Simulation summary

With r2SCAN+rVV10, from the elastic constants, we obtain for cubic SnHgLi2 (Fm-3m) a longitudinal elastic wave velocity of the polycrystalline aggregate of 2.88 km/s, a shear-wave speed in the polycrystal of 1.40 km/s and an elastic Debye temperature of 152 K.